DFT results

Crystal, Symmetry, System, Functional, Remark, Result
carbon dioxide (CO₂), No. 205, "under uniaxial strain of +3% in the [110] direction, other dimensions fixed", r2SCAN+rVV10, -, CBM effective mass 0.71 m0
Mg₄HgO₅, No. 87, -, SevenNet-0 (machine-learned potential), -, elastic constant C44 83.60 GPa; Voigt-Reuss-Hill Poisson ratio ν_VRH 0.311; vL (polycrystal) 6.409 km/s; S-wave velocity of the polycrystalline material 3.356 km/s; elastic Debye temperature θD 504.6 K
VMnCo4Ga2, R-3m, R-3m order with 50% unlike pairs, PET-OMat-S (machine-learned potential), -, ΔHf -0.2 eV atom⁻¹
Nd₂Ru₂Al₂C, No. 12, -, PET-OMat-S (machine-learned potential), -, bulk modulus K 92 GPa
RhPd₂Pt₂, No. 12, -, r²SCAN, -, V/N 15 Å3/atom
LuAgPb, No. 186, -, GGA-PBEsol, -, electronic DOS in a window of about ±0.2 eV centered on the Fermi energy 0.170 states/eV per atom
HfSnS₄, No. 12, "+3% biaxial strain parallel to (100), zero out-of-plane strain", r2SCAN+D3(BJ), -, computed minimum vertical band gap 0.679 eV
CaAl₂Te₄, No. 97, (110) in-plane biaxial strain of +1%, r²SCAN, -, strain energy 1.383 meV atom⁻¹; mean biaxial stress (tension positive) 0.702 GPa
V2Se5, Pmmn, -, MVS, -, strong-absorption onset (α = 10 μm⁻¹) 0.835 eV; reflectance at 589 nm 33.35 %; refractive index at 589 nm 3.344; absorption index k at 589 nm 1.094; refractive index at 193 nm 1.119; absorption index k at 193 nm 1.072
stannic sulfide (SnS₂), -, "nanosheet, in-plane εxx = εyy = +2.4%", r²SCAN, -, IP 7.3 eV
CuGa₂AlO₅, No. 156, -, BEEF-vdW, doubtful: it relaxed to a cell whose proportions differ from the given one's by over 8%, V/N 12 Å3/atom
C₃H₅NTe₂, No. 2, lattice fixed to that of C₃H₅NSe₂, HSE06+D3(BJ), without LO-TO splitting, highest optical phonon frequency at Γ 3168 cm-1